At the DFT-PBEsol level, lithium hexafluoromanganate(IV) (Li₂MnF₆) (P4₂/mnm, No. 136) (remark: doubtful) shows a mean electron effective mass of 5.05 m_e.
According to SCAN, Ga2 N4 Sc1 Y1 (I-4, No. 82) has a mean electron effective mass of 0.54 m_e.
At the PBE+D3(BJ) level, Ge1 In2 O7 Si1 (Cm, No. 8) (+0.75% uniaxial strain along [100]) shows a mean electron effective mass of 0.30 m_e.
According to DFT-PBE, PZT 50/50 (Pb₂ZrTiO₆) (I4/m, No. 87) (-1.5% biaxial strain in the (001) plane) (remark: doubtful) has a mean electron effective mass of 0.81 m_e.
According to PBE+D3, Al2 Ga3 In1 N6 (P3m1, No. 156) has a mean electron effective mass of 0.19 m_e.
According to SCAN, α-magnesium sulfate (-1.5% uniaxial strain along [010]) has a mean electron effective mass of 0.49 m_e.
At the DFT-PBEsol level, Al2 As6 Ga3 In1 (P3m1, No. 156) (remark: doubtful: the gap is so narrow that the bands may be inverted) shows a mean electron effective mass of 0.05 m_e.
At the revTPSS level, Al3 As3 B2 P2 (Imm2, No. 44) shows a mean electron effective mass of 0.36 m_e.
According to rev-vdW-DF2, Cs4 I12 Sn1 Zr1 (R-3m, No. 166) (+0.75% biaxial strain in the (11-20) plane) has a mean electron effective mass of 0.45 m_e.
According to DFT-PBE, O9 Sn2 Sr3 Zr1 (P-3m1, No. 164) has a mean electron effective mass of 0.33 m_e.
At the SCAN level, Cd3 Se4 Zn1 (P3m1, No. 156) shows a mean electron effective mass of 0.10 m_e.
According to PBE+D4, AlPO4 (P63mc) (+2.4% biaxial strain in the (0001) plane, other dimensions held) has a mean electron effective mass of 0.58 m_e.
At the r²SCAN+D4 level, MgSiAs2 (Pna21) shows a mean electron effective mass of 0.39 m_e.
At the DFT-PBE level, SnSi11 (Cm) (-0.75% uniaxial strain along [001]) (remark: doubtful) shows a mean electron effective mass of 0.28 m_e.
According to DFT-PBEsol, Au1 Br2 Li1 (R-3m, No. 166) has a mean electron effective mass of 0.24 m_e.
At the DFT-PBE level, a sheet of Mo1 Se4 W1 shows a mean electron effective mass of 0.43 m_e.